First-principles data

Formula & Space group & Case & Method & Remark & ω$_{max}$(Γ) [cm^-1] \\
\hline
Ta2HfW5 & Pmm2 & - & PET-OMAD-S (machine-learned potential) & without LO-TO splitting & 243 \\
Zr3C2 & R-3c & - & HSE & without LO-TO splitting & 585 \\
Hg3SSeTe & Cm & on the lattice of Cd3SSeTe & GGA-PBEsol & without LO-TO splitting & 255 \\
Ba$_{3}$MgO & No. 221 & - & BLYP & without LO-TO splitting & 138 \\
HfRuRhGa & F-43m & +4.5% biaxial strain in the (001) plane & HSE & without LO-TO splitting & 226 \\
La2LuAlO6 & R-3 & - & PET-OMat-S (machine-learned potential) & without LO-TO splitting & 679 \\
TiMo$_{3}$S$_{6}$Te$_{2}$ & No. 156 & biaxially strained by +3% in the (0001) plane, cell otherwise fixed & r2SCAN+D3(BJ) & without LO-TO splitting & 423 \\
Y4MgAg & P4/mmm & - & GGA-PBEsol & without LO-TO splitting & 219 \\
In$_{2}$Al$_{2}$PAs$_{3}$ & No. 115 & - & PBEsol+D4 & without LO-TO splitting & 372 \\
FeCuS & No. 129 & - & HSE & without LO-TO splitting & 449 \\
Ti$_{2}$AlRh & No. 123 & - & N12 & without LO-TO splitting & 379 \\
InGaPSb & P3m1 & - & HSE & without LO-TO splitting & 334 \\
TiV$_{2}$Sb & No. 131 & - & GGA-PBEsol & without LO-TO splitting & 317 \\
InAl$_{4}$N$_{5}$ & No. 82 & - & GGA-PBEsol & without LO-TO splitting & 700 \\
TiSi$_{2}$C$_{3}$ & No. 186 & - & r²SCAN & without LO-TO splitting & 873 \\
Hg$_{3}$BeSe$_{2}$Te$_{2}$ & No. 160 & - & GGA-PBEsol & without LO-TO splitting & 467 \\
Cd$_{5}$S$_{3}$SeTe & No. 160 & - & GGA-PBEsol & without LO-TO splitting & 286 \\
Lu$_{2}$OSeF$_{2}$ & No. 166 & (11$\bar{2}$0)-plane biaxial strain: +2% & GGA-PBEsol & without LO-TO splitting & 514 \\
Rb2YScS4 & P-3m1 & - & r2SCAN+D3(BJ) & without LO-TO splitting & 347 \\
W$_{2}$AuPd$_{3}$ & No. 25 & uniaxial strain ε = +1.6% along [001] & EAM (force field) & without LO-TO splitting & 176 \\
Ba$_{2}$CoZnO$_{2}$Se$_{2}$ & No. 156 & - & r²SCAN & not the ground state; without LO-TO splitting & 620 \\
Sc$_{2}$Ag$_{3}$ & No. 139 & under 5 GPa pressure & PET-OMat-S (machine-learned potential) & without LO-TO splitting & 228 \\
InAsO$_{3}$ & No. 160 & - & MACE-MPA-0 (machine-learned potential) & without LO-TO splitting & 703 \\
In$_{4}$Ga$_{2}$P$_{3}$Bi$_{3}$ & No. 25 & - & r²SCAN & without LO-TO splitting & 306 \\